First-principles data

paraelectric lithium metaniobate by r²SCAN => bulk modulus B 159 GPa; vs experimental value: LiNbO3 (R3c): bulk modulus 112 GPa
RbCdCl3 (Pnma), (102) surface by r2SCAN+rVV10 => γ_surf 0.3 J m-2
orthorhombic MgNi2P (No. 62), (101) slab, no spin by r²SCAN => γ_surf 1.3 J m-2
monoclinic Bi4HgSe7 (No. 12) by r2SCAN+rVV10 => D_calc 7.72 g/cc, formation energy with respect to competing phases 17 meV/atom, cohesive energy Ec 2.88 eV per atom
tetragonal Ag2MgSnS4 (No. 82) by HSE => theoretical direct gap Eg^dir 1.93 eV, theoretical Eg^SOC 1.93 eV
tetragonal CdZn4Se5 (No. 82) by r2SCAN+rVV10 => G 26 GPa, E-modulus 68 GPa
monoclinic Ba2Ag2Te3 (No. 12) by r2SCAN+rVV10 => G 17 GPa, E-modulus 45 GPa
cubic perovskite CsHgF3 (Pm-3m) by HSE => theoretical direct gap Eg^dir 4.98 eV, theoretical Eg^SOC 2.32 eV
cubic V2WOs (No. 225), (331) slab by r²SCAN => γ_surf 3.6 J m-2
orthorhombic YCoGe (No. 62), double counting: fixed, kelvin: 600 by r2SCAN+DMFT at 600 K with a fixed double counting => smaller of the magnetic-ion shares of the valence and conduction band edge states in DMFT, taken as 0 when no gap exists or a wide band sets it 0.00 %
tetragonal CaNi2Si2 (No. 139) by r²SCAN => magnetization M 0.0 μB/atom
cubic TaNb6In (No. 200), (321) slab by r²SCAN => work function 3.8 eV
orthorhombic Hf2Ti3Ge4 (No. 62), (120) slab by r²SCAN => γ_surf 2.0 J m-2
trigonal barium manganese niobate (Ba3MnNb2O9) (No. 164), (01-12) slab by r²SCAN (remark: on (01−12), C next to Ba and Mn, H to O) => CH4 dissociation barrier relative to the adsorbed molecule at the r2SCAN level 1.56 eV, dissociative adsorption barrier of gas-phase CH4 (r2SCAN) 1.401 eV, r2SCAN transition-state energy for CH4 dissociation 1.40 eV
trigonal Cd3Te2S (No. 156), start: r²SCAN by GW (G₀W₀@r2SCAN) => theoretical energy gap 1.2 eV
luzonite-type InGa3As4 by HSE => theoretical energy gap 0.9 eV; vs experimental value: In0.25Ga0.75As (alloy, F-43m): band gap 1.18 eV (film, strained on GaAs, optical measurement)
tetragonal ZrMoN (No. 129), single silicon impurity atom by r²SCAN => dissolution energy of silicon 0.54 eV, E_sol(Si) at the solubility limit 1.85 eV, misfit volume of Si -3.4 Å^3
BaTiN2 (P4/nmm) by r²SCAN => formation energy E_f of the most favorable swap defect between two different elements 4.73 eV
Tl2NpF6 (C2/c) by r²SCAN => formation energy per atom -3.1 eV per atom
tetragonal HfZrC2 (No. 123), V_{C}^× by r²SCAN => net moment change per monovacancy (ΔM_vac) 0.00 μB
Mg4Al (Immm), (017) surface by r2SCAN+rVV10 => work function 3.8 eV
HfZrOs2 (Fm-3m), (110) surface by r2SCAN+rVV10 => work function 4.5 eV
monoclinic Ag2CdSiSe3S (No. 8), Zn_{Si} by the study of a defect (r2SCAN+rVV10, against HSE06's band edges) => ΔEf of the defect at midgap under optimal growth conditions for its formation 1.16 eV
orthorhombic MgAuZn2 (No. 63) by r²SCAN => magnetization M 0.0 μB/atom
alpha-dibismuth tritelluride by rev-vdW-DF2 => formation energy per atom -0.2 eV per atom; vs experimental value: formation enthalpy -0.16 eV/atom (298 K)
orthorhombic Cu5Si2 (No. 63), (131) slab by r²SCAN => work function 4.5 eV
rhombohedral K2Pt3SnSe6 (No. 166) by r2SCAN+rVV10 => atomic volume 26 A^3/atom
Zr4SiTe2 (I4/mcm), interstitial H by r²SCAN => change in the cell's net magnetic moment due to a single hydrogen interstitial 0.00 μB
monoclinic Ca6Al2O (No. 12) by r²SCAN => formation energy per atom -0.8 eV per atom
Sc5As4Te (Immm), (011) surface by DFT-LDA => work function 4.3 eV
YCu4P2 (P42/mnm) by r²SCAN => magnetization M 0.0 μB/atom
tetragonal Hf4GaSi (No. 124) by r²SCAN => formation energy per atom -0.6 eV per atom